formula	symmetry	case	functional	remark	result
Co7PdGe4	P-3m1	-	MACE-MPA-0 (machine-learned potential)	-	lowest optical phonon at the zone centre (negative if imaginary) 67.52 cm⁻¹
CsScTe2	P63/mmc	-	HSE06	-	lowest optical phonon at the zone centre (negative if imaginary) 29.31 cm⁻¹
CdCuAgSiSe4	I-4	-	PET-OMat-S (machine-learned potential)	-	lowest optical phonon at the zone centre (negative if imaginary) 36.07 cm⁻¹
MgCl2	-	ultrathin sheet, biaxial in-plane strain ε = +0.5%	PBEsol	-	lowest optical phonon at the zone centre (negative if imaginary) 154.6 cm⁻¹
ZnAg3YLa	Cm	-	SevenNet-l3i5 (machine-learned potential)	-	lowest optical phonon at the zone centre (negative if imaginary) 40.76 cm⁻¹
Y2ScIrIn3Sn2	Amm2	-	PBEsol	-	lowest optical phonon at the zone centre (negative if imaginary) 78.85 cm⁻¹
SnZnCl6	P312	-	r2SCAN	-	lowest optical phonon at the zone centre (negative if imaginary) 56.01 cm⁻¹
WTl3O3F3	R3	-	SevenNet-0 (machine-learned potential)	-	lowest optical phonon at the zone centre (negative if imaginary) 25.87 cm⁻¹
C7H12Cl6N6O6	C2	-	r2SCAN+D3(BJ)	-	lowest optical phonon at the zone centre (negative if imaginary) 43.83 cm⁻¹
PdCaCl6	R-3m	-	PET-OMat-S+D3(BJ) (machine-learned potential)	-	lowest optical phonon at the zone centre (negative if imaginary) -60.02 cm⁻¹
Ag2AuMg3	P4/mmm	-	PBEsol	-	lowest optical phonon at the zone centre (negative if imaginary) 70.10 cm⁻¹; reflectance at 589 nm 82.66 %; refractive index at 589 nm 1.335; extinction coefficient at 589 nm 5.033; refractive index at 193 nm 0.753; extinction coefficient at 193 nm 1.309
C12H11Cl3CoN6	P-1	at 1 GPa	CHGNet 0.3.0+D3(BJ) (machine-learned potential)	-	lowest optical phonon at the zone centre (negative if imaginary) 10.17 cm⁻¹
Al3S2	R-3m	-	LDA	-	lowest optical phonon at the zone centre (negative if imaginary) 111.6 cm⁻¹
Ag2PtSc	P4/mmm	-	SevenNet-0 (machine-learned potential)	-	lowest optical phonon at the zone centre (negative if imaginary) 71.64 cm⁻¹
Pb4CdS5	I4/mmm	-	PBEsol	-	lowest optical phonon at the zone centre (negative if imaginary) -54.96 cm⁻¹
Sn2AgCa	P4/nmm	-	PBEsol	-	lowest optical phonon at the zone centre (negative if imaginary) 32.93 cm⁻¹
Sc2ZnGeN4	I-42m	-	MACE-MPA-0+D3(BJ) (machine-learned potential)	-	lowest optical phonon at the zone centre (negative if imaginary) 140.0 cm⁻¹
AlFe2BiO6	P4/mmm	-	SevenNet-l3i5 (machine-learned potential)	-	lowest optical phonon at the zone centre (negative if imaginary) -302.7 cm⁻¹
RuF2Br2	Cmmm	-	rVV10	not the ground state	lowest optical phonon at the zone centre (negative if imaginary) 67.26 cm⁻¹
Cu2Ta2C	R-3m	-	PBEsol	-	lowest optical phonon at the zone centre (negative if imaginary) 91.65 cm⁻¹
SrSnS2	R-3m	-	PET-OMAD-S (machine-learned potential)	-	lowest optical phonon at the zone centre (negative if imaginary) 53.68 cm⁻¹
AlGa2Fe6	C2/m	-	MACE-MPA-0 (machine-learned potential)	-	lowest optical phonon at the zone centre (negative if imaginary) 35.93 cm⁻¹
Hg2PdK2Cl8	C2/m	-	rVV10	-	lowest optical phonon at the zone centre (negative if imaginary) 25.41 cm⁻¹
NaTlBr2Cl2	Cm	-	PET-OMat-S+D3(BJ) (machine-learned potential)	-	lowest optical phonon at the zone centre (negative if imaginary) 45.72 cm⁻¹